Relaxed structures from a DFT study of Rh on Pt's site at the intrinsic stacking fault on (111) in Pt (Fm-3m)

They can include metastable forms and reference structures, such as a clean host or a free molecule. Learned potentials proposed many of the starting structures, and made any amorphous part.

A guest at one site (Pt131Rh, net moment 9 μB), relaxed in r2SCAN:
132
Lattice="8.3613 -4.8274 0 0 9.6548 0 0 0 25.1164" pbc="T T T"
Pt 5.574 -3.218 2.239
Pt 1.394 -0.804 2.243
Pt 4.18 -0.804 2.243
Pt 6.967 -0.804 2.237
Pt 0.001 1.609 2.243
Pt 2.787 1.609 2.248
Pt 5.574 1.609 2.243
Pt 1.394 4.022 2.243
Pt 4.18 4.022 2.243
Pt 6.968 4.023 2.237
Pt 0 6.437 2.239
Pt 2.787 6.436 2.237
Pt 2.787 -1.605 4.521
Pt 5.578 -1.61 4.518
Pt 1.393 0.804 4.529
Pt 4.181 0.804 4.529
Pt 6.971 0.801 4.518
Pt 0.003 3.216 4.521
Pt 2.787 3.219 4.529
Pt 5.571 3.216 4.521
Pt 8.357 3.217 4.518
Pt 1.395 5.636 4.518
Pt 4.179 5.636 4.518
Pt 6.965 5.629 4.518
Pt 4.182 -2.405 6.792
Pt 6.975 -2.419 6.792
Pt 2.787 0.013 6.811
Pt 5.58 -0.003 6.792
Pt 1.404 2.407 6.811
Pt 4.17 2.407 6.811
Pt 6.961 2.408 6.792
Pt 0.008 4.824 6.792
Pt 2.787 4.834 6.792
Pt 5.566 4.824 6.792
Pt 8.356 4.824 6.792
Pt 1.392 7.25 6.792
Pt 5.574 -3.218 9.053
Pt 1.4 -0.791 9.057
Pt 4.174 -0.791 9.057
Pt 6.97 -0.806 9.054
Pt 0.015 1.608 9.057
Rh 2.787 1.609 9.063
Pt 5.559 1.608 9.057
Pt 1.402 4.011 9.057
Pt 4.172 4.011 9.057
Pt 6.965 4.021 9.054
Pt 0 6.437 9.053
Pt 2.787 6.439 9.054
Pt 6.972 -4.019 11.349
Pt 5.569 -1.608 11.349
Pt 1.4 0.808 11.34
Pt 4.174 0.808 11.34
Pt 6.964 0.809 11.349
Pt 2.787 3.211 11.34
Pt 1.392 5.626 11.349
Pt 4.182 5.626 11.349
Pt 0.006 8.047 11.349
Pt 8.358 -1.607 11.352
Pt 5.578 3.22 11.352
Pt 2.787 8.042 11.352
Pt 5.574 -3.218 13.68
Pt 1.393 -0.804 13.681
Pt 4.181 -0.804 13.681
Pt 6.968 -0.805 13.68
Pt 0 1.609 13.681
Pt 2.787 1.609 13.678
Pt 5.574 1.609 13.681
Pt 1.394 4.023 13.681
Pt 4.18 4.023 13.681
Pt 6.967 4.022 13.68
Pt 0 6.437 13.68
Pt 2.787 6.437 13.68
Pt 6.968 -4.023 15.981
Pt 2.787 -1.609 15.982
Pt 5.575 -1.609 15.981
Pt 1.394 0.805 15.981
Pt 4.18 0.805 15.981
Pt 6.968 0.804 15.981
Pt 0 3.218 15.982
Pt 2.787 3.218 15.981
Pt 5.574 3.218 15.982
Pt 1.394 5.632 15.981
Pt 4.18 5.632 15.981
Pt 0 8.046 15.981
Pt 4.181 -2.414 18.249
Pt 6.968 -2.414 18.249
Pt 0 0 18.25
Pt 2.787 0 18.25
Pt 5.574 0 18.25
Pt 1.394 2.413 18.25
Pt 4.18 2.413 18.25
Pt 6.968 2.414 18.249
Pt 0 4.827 18.249
Pt 2.787 4.828 18.25
Pt 5.574 4.827 18.249
Pt 1.394 7.241 18.249
Pt 5.574 -3.218 20.522
Pt 1.394 -0.804 20.523
Pt 4.181 -0.804 20.523
Pt 6.968 -0.805 20.523
Pt 0 1.609 20.523
Pt 2.787 1.609 20.525
Pt 5.574 1.609 20.523
Pt 1.394 4.023 20.523
Pt 4.181 4.023 20.523
Pt 6.968 4.023 20.523
Pt 0 6.437 20.522
Pt 2.787 6.437 20.523
Pt 6.968 -4.023 22.801
Pt 2.787 -1.609 22.801
Pt 5.574 -1.609 22.801
Pt 1.393 0.805 22.803
Pt 4.181 0.805 22.803
Pt 6.968 0.804 22.801
Pt 0 3.218 22.801
Pt 2.787 3.218 22.803
Pt 5.574 3.218 22.801
Pt 1.394 5.632 22.801
Pt 4.181 5.632 22.801
Pt 0 8.046 22.801
Pt 4.181 -2.413 25.078
Pt 6.968 -2.414 25.078
Pt 0.001 0 25.079
Pt 2.787 0.001 25.082
Pt 5.574 0 25.079
Pt 1.394 2.413 25.082
Pt 4.18 2.413 25.082
Pt 6.967 2.413 25.078
Pt 0.001 4.827 25.078
Pt 2.787 4.827 25.079
Pt 5.573 4.827 25.078
Pt 1.393 7.242 25.078

A guest at one site (Pt131Rh, net moment 8.2 μB), relaxed in r2SCAN:
132
Lattice="8.3613 -4.8274 0 0 9.6548 0 0 0 25.1164" pbc="T T T"
Pt 5.576 -3.219 2.244
Pt 1.394 -0.805 2.249
Pt 4.183 -0.807 2.24
Pt 6.968 -0.802 2.24
Pt 0 1.61 2.249
Pt 2.785 1.608 2.244
Pt 5.571 1.608 2.24
Pt 1.393 4.026 2.24
Pt 4.178 4.021 2.24
Pt 6.967 4.023 2.249
Pt 0 6.439 2.244
Pt 2.79 6.436 2.24
Pt 6.977 -4.028 4.534
Pt 2.791 -1.612 4.519
Pt 5.581 -1.612 4.52
Pt 1.384 0.799 4.534
Pt 4.175 0.8 4.52
Pt 6.967 0.811 4.52
Pt 0 3.223 4.519
Pt 2.781 3.216 4.52
Pt 5.57 3.216 4.519
Pt 1.395 5.639 4.52
Pt 4.186 5.628 4.52
Pt 0 8.057 4.534
Pt 4.181 -2.414 6.789
Pt 6.976 -2.427 6.789
Rh 0 0 6.792
Pt 2.771 0 6.789
Pt 5.574 0 6.789
Pt 1.385 2.4 6.789
Pt 4.18 2.413 6.789
Pt 6.976 2.428 6.789
Pt 0 4.828 6.789
Pt 2.787 4.827 6.789
Pt 5.59 4.827 6.789
Pt 1.386 7.255 6.789
Pt 1.385 -0.799 9.039
Pt 0 1.599 9.039
Pt 6.977 4.028 9.039
Pt 5.57 -3.216 9.053
Pt 4.176 -0.8 9.051
Pt 6.967 -0.811 9.051
Pt 2.791 1.611 9.053
Pt 5.58 1.611 9.051
Pt 1.395 4.016 9.051
Pt 4.186 4.027 9.051
Pt 0 6.432 9.053
Pt 2.781 6.439 9.051
Pt 6.967 -4.023 11.345
Pt 2.789 -1.61 11.35
Pt 1.394 0.805 11.345
Pt 0 3.22 11.35
Pt 5.573 3.217 11.35
Pt 0 8.045 11.345
Pt 5.574 -1.609 11.352
Pt 4.181 0.805 11.352
Pt 6.967 0.804 11.352
Pt 2.788 3.219 11.352
Pt 1.394 5.631 11.352
Pt 4.18 5.632 11.352
Pt 5.575 -3.219 13.681
Pt 1.393 -0.804 13.68
Pt 4.181 -0.805 13.684
Pt 6.968 -0.804 13.684
Pt 0 1.609 13.68
Pt 2.786 1.608 13.681
Pt 5.574 1.609 13.684
Pt 1.393 4.023 13.684
Pt 4.18 4.023 13.684
Pt 6.968 4.023 13.68
Pt 0 6.438 13.681
Pt 2.787 6.436 13.684
Pt 6.968 -4.023 15.982
Pt 2.786 -1.609 15.983
Pt 5.574 -1.609 15.983
Pt 1.393 0.804 15.982
Pt 4.181 0.805 15.983
Pt 6.968 0.804 15.983
Pt 0 3.217 15.983
Pt 2.787 3.218 15.983
Pt 5.575 3.219 15.983
Pt 1.393 5.632 15.983
Pt 4.181 5.632 15.983
Pt 0 8.046 15.982
Pt 4.18 -2.414 18.25
Pt 6.968 -2.414 18.251
Pt 0 0 18.252
Pt 2.787 0 18.251
Pt 5.574 0 18.25
Pt 1.394 2.413 18.251
Pt 4.181 2.414 18.25
Pt 6.968 2.414 18.251
Pt 0 4.827 18.25
Pt 2.787 4.827 18.25
Pt 5.574 4.828 18.251
Pt 1.393 7.241 18.251
Pt 5.574 -3.218 20.524
Pt 1.394 -0.805 20.525
Pt 4.181 -0.805 20.524
Pt 6.968 -0.805 20.524
Pt 0 1.609 20.525
Pt 2.787 1.609 20.524
Pt 5.574 1.609 20.524
Pt 1.394 4.023 20.524
Pt 4.181 4.023 20.524
Pt 6.968 4.023 20.525
Pt 0 6.437 20.524
Pt 2.787 6.437 20.524
Pt 6.968 -4.023 22.805
Pt 2.787 -1.609 22.803
Pt 5.575 -1.609 22.802
Pt 1.393 0.804 22.805
Pt 4.18 0.804 22.802
Pt 6.968 0.805 22.802
Pt 0 3.218 22.803
Pt 2.787 3.218 22.802
Pt 5.575 3.219 22.803
Pt 1.394 5.632 22.802
Pt 4.181 5.632 22.802
Pt 0 8.046 22.805
Pt 4.18 -2.413 25.078
Pt 6.968 -2.414 25.082
Pt 0 0 25.086
Pt 2.787 0 25.082
Pt 5.574 0 25.078
Pt 1.393 2.413 25.082
Pt 4.181 2.414 25.078
Pt 6.968 2.414 25.082
Pt 0 4.827 25.078
Pt 2.787 4.827 25.078
Pt 5.575 4.828 25.082
Pt 1.393 7.241 25.082

A guest at one site (Pt131Rh, net moment 7.6 μB), relaxed in r2SCAN:
132
Lattice="8.3613 -4.8274 0 0 9.6548 0 0 0 25.1164" pbc="T T T"
Pt 5.574 -3.218 2.238
Pt 1.401 -0.791 2.238
Pt 4.173 -0.791 2.238
Pt 6.968 -0.805 2.238
Pt 0.015 1.609 2.238
Rh 2.787 1.609 2.239
Pt 5.559 1.609 2.238
Pt 1.401 4.009 2.238
Pt 4.173 4.009 2.238
Pt 6.968 4.023 2.238
Pt 0 6.437 2.238
Pt 2.787 6.437 2.238
Pt 6.973 -4.019 4.512
Pt 5.568 -1.607 4.512
Pt 8.357 -1.607 4.513
Pt 1.403 0.81 4.498
Pt 4.171 0.81 4.498
Pt 6.963 0.809 4.512
Pt 2.787 3.208 4.498
Pt 5.578 3.221 4.513
Pt 1.392 5.626 4.512
Pt 4.182 5.626 4.512
Pt 0.006 8.048 4.512
Pt 2.787 8.041 4.513
Pt 6.965 -2.411 6.787
Pt 0.003 0.002 6.783
Pt 2.787 -0.001 6.778
Pt 5.571 0.002 6.783
Pt 8.358 0.001 6.787
Pt 1.393 2.414 6.778
Pt 4.181 2.414 6.778
Pt 6.97 2.416 6.787
Pt 2.787 4.824 6.783
Pt 5.578 4.828 6.787
Pt 1.394 7.238 6.787
Pt 4.18 7.238 6.787
Pt 2.787 1.609 9.048
Pt 5.574 -3.218 9.055
Pt 1.394 -0.804 9.051
Pt 4.18 -0.804 9.051
Pt 6.968 -0.804 9.055
Pt 0.001 1.609 9.051
Pt 5.574 1.609 9.051
Pt 1.394 4.022 9.051
Pt 4.181 4.022 9.051
Pt 6.968 4.023 9.055
Pt 0 6.437 9.055
Pt 2.787 6.436 9.055
Pt 6.968 -4.023 11.354
Pt 2.787 -1.608 11.353
Pt 5.574 -1.609 11.354
Pt 1.394 0.805 11.352
Pt 4.18 0.805 11.352
Pt 6.968 0.804 11.354
Pt 0.001 3.218 11.353
Pt 2.787 3.218 11.352
Pt 5.573 3.218 11.353
Pt 1.394 5.632 11.354
Pt 4.18 5.632 11.354
Pt 0 8.046 11.354
Pt 5.574 -3.218 13.685
Pt 1.394 -0.805 13.685
Pt 4.18 -0.805 13.685
Pt 6.967 -0.804 13.685
Pt 0 1.609 13.685
Pt 2.787 1.609 13.685
Pt 5.574 1.609 13.685
Pt 1.393 4.023 13.685
Pt 4.181 4.023 13.685
Pt 6.968 4.023 13.685
Pt 0 6.437 13.685
Pt 2.787 6.436 13.685
Pt 6.968 -4.023 15.985
Pt 2.787 -1.609 15.985
Pt 5.574 -1.609 15.985
Pt 1.394 0.805 15.986
Pt 4.181 0.805 15.986
Pt 6.968 0.805 15.985
Pt 0 3.218 15.985
Pt 2.787 3.218 15.986
Pt 5.574 3.218 15.985
Pt 1.394 5.632 15.985
Pt 4.181 5.632 15.985
Pt 0 8.046 15.985
Pt 4.181 -2.413 18.252
Pt 6.968 -2.414 18.252
Pt 0 0 18.253
Pt 2.787 0 18.255
Pt 5.574 0 18.253
Pt 1.394 2.413 18.255
Pt 4.18 2.413 18.255
Pt 6.967 2.413 18.252
Pt 0.001 4.827 18.252
Pt 2.787 4.827 18.253
Pt 5.574 4.827 18.252
Pt 1.393 7.242 18.252
Pt 5.574 -3.218 20.524
Pt 1.394 -0.804 20.528
Pt 4.18 -0.804 20.528
Pt 6.967 -0.804 20.524
Pt 0.001 1.609 20.528
Pt 2.787 1.609 20.532
Pt 5.574 1.609 20.528
Pt 1.394 4.022 20.528
Pt 4.181 4.022 20.528
Pt 6.968 4.023 20.524
Pt 0 6.437 20.524
Pt 2.787 6.436 20.524
Pt 2.787 -1.606 22.807
Pt 5.577 -1.61 22.803
Pt 1.393 0.804 22.811
Pt 4.181 0.804 22.811
Pt 6.97 0.802 22.803
Pt 0.003 3.217 22.807
Pt 2.787 3.219 22.811
Pt 5.572 3.217 22.807
Pt 8.358 3.217 22.803
Pt 1.394 5.635 22.803
Pt 4.18 5.635 22.803
Pt 6.966 5.63 22.803
Pt 4.182 -2.407 25.082
Pt 6.973 -2.418 25.082
Pt 2.787 0.011 25.096
Pt 5.579 -0.003 25.081
Pt 1.403 2.408 25.096
Pt 4.171 2.408 25.096
Pt 6.963 2.409 25.082
Pt 0.006 4.825 25.082
Pt 2.787 4.832 25.081
Pt 5.568 4.825 25.082
Pt 8.357 4.825 25.081
Pt 1.392 7.248 25.082

A guest at one site (Pt131Rh, net moment 7.6 μB), relaxed in r2SCAN:
132
Lattice="8.3613 -4.8274 0 0 9.6548 0 0 0 25.1164" pbc="T T T"
Pt 5.57 -3.216 2.236
Pt 1.384 -0.799 2.221
Pt 4.176 -0.8 2.235
Pt 6.967 -0.811 2.235
Pt 0 1.599 2.221
Pt 2.791 1.611 2.236
Pt 5.58 1.611 2.235
Pt 1.395 4.017 2.235
Pt 4.186 4.027 2.235
Pt 6.977 4.028 2.221
Pt 0 6.432 2.236
Pt 2.781 6.439 2.235
Pt 6.967 -4.023 4.506
Pt 2.785 -1.608 4.511
Pt 5.571 -1.608 4.514
Pt 1.394 0.805 4.506
Pt 4.183 0.807 4.514
Pt 6.969 0.802 4.514
Pt 0 3.215 4.511
Pt 2.79 3.219 4.514
Pt 5.577 3.22 4.511
Pt 1.393 5.629 4.514
Pt 4.179 5.634 4.514
Pt 0 8.045 4.506
Pt 4.181 -2.414 6.789
Pt 6.968 -2.414 6.784
Pt 0 0 6.781
Pt 2.787 0 6.784
Pt 5.574 0 6.788
Pt 1.393 2.413 6.784
Pt 4.18 2.414 6.789
Pt 6.968 2.414 6.784
Pt 0 4.828 6.789
Pt 2.787 4.827 6.788
Pt 5.575 4.827 6.784
Pt 1.393 7.242 6.784
Pt 5.575 -3.219 9.054
Pt 1.393 -0.804 9.052
Pt 4.18 -0.804 9.054
Pt 6.968 -0.805 9.054
Pt 0 1.609 9.052
Pt 2.786 1.609 9.054
Pt 5.575 1.609 9.054
Pt 1.394 4.022 9.054
Pt 4.181 4.023 9.054
Pt 6.968 4.023 9.052
Pt 0 6.437 9.054
Pt 2.787 6.437 9.054
Pt 6.968 -4.023 11.354
Pt 2.787 -1.609 11.354
Pt 5.574 -1.609 11.354
Pt 1.393 0.805 11.354
Pt 4.181 0.804 11.354
Pt 6.968 0.805 11.354
Pt 0 3.218 11.354
Pt 2.787 3.218 11.354
Pt 5.574 3.218 11.354
Pt 1.394 5.632 11.354
Pt 4.181 5.632 11.354
Pt 0 8.046 11.354
Pt 5.574 -3.218 13.686
Pt 1.393 -0.805 13.686
Pt 4.181 -0.804 13.685
Pt 6.968 -0.805 13.685
Pt 0 1.609 13.686
Pt 2.787 1.609 13.686
Pt 5.574 1.609 13.685
Pt 1.394 4.023 13.685
Pt 4.181 4.023 13.685
Pt 6.968 4.023 13.686
Pt 0 6.436 13.686
Pt 2.787 6.437 13.685
Pt 6.968 -4.023 15.988
Pt 2.786 -1.609 15.986
Pt 5.575 -1.609 15.985
Pt 1.393 0.804 15.988
Pt 4.18 0.804 15.985
Pt 6.968 0.805 15.985
Pt 0 3.218 15.986
Pt 2.787 3.218 15.985
Pt 5.575 3.219 15.986
Pt 1.394 5.633 15.985
Pt 4.181 5.632 15.985
Pt 0 8.046 15.988
Pt 4.18 -2.414 18.251
Pt 6.968 -2.414 18.256
Pt 0 0 18.259
Pt 2.787 0 18.256
Pt 5.574 0 18.252
Pt 1.393 2.413 18.256
Pt 4.181 2.414 18.251
Pt 6.968 2.414 18.256
Pt 0 4.827 18.251
Pt 2.787 4.827 18.252
Pt 5.575 4.827 18.256
Pt 1.393 7.241 18.256
Pt 5.577 -3.22 20.529
Pt 1.394 -0.805 20.534
Pt 4.183 -0.807 20.526
Pt 6.969 -0.802 20.526
Pt 0 1.61 20.534
Pt 2.785 1.608 20.529
Pt 5.571 1.608 20.526
Pt 1.393 4.026 20.526
Pt 4.179 4.021 20.526
Pt 6.967 4.023 20.534
Pt 0 6.439 20.529
Pt 2.79 6.436 20.526
Pt 6.977 -4.028 22.819
Pt 2.791 -1.611 22.804
Pt 5.58 -1.611 22.805
Pt 1.384 0.799 22.819
Pt 4.176 0.8 22.805
Pt 6.967 0.811 22.805
Pt 0 3.223 22.804
Pt 2.781 3.216 22.805
Pt 5.57 3.216 22.804
Pt 1.395 5.638 22.805
Pt 4.186 5.628 22.805
Pt 0 8.056 22.819
Pt 4.181 -2.414 25.078
Pt 6.976 -2.427 25.078
Rh 0 0 25.078
Pt 2.772 0 25.078
Pt 5.574 0 25.078
Pt 1.386 2.4 25.078
Pt 4.181 2.414 25.078
Pt 6.976 2.427 25.078
Pt 0 4.827 25.078
Pt 2.787 4.827 25.078
Pt 5.59 4.827 25.078
Pt 1.386 7.255 25.078
